InF3(01-12), reaction In* + F* + HI(g) → InI* + HF(g) at a top In atom (originally bonded to 6 F), 1.17 nm² cell; ωB97M-V//r2SCAN+rVV10 (remark: not checked against measurements); ligand uptake energy (negative = exothermic): -0.60 eV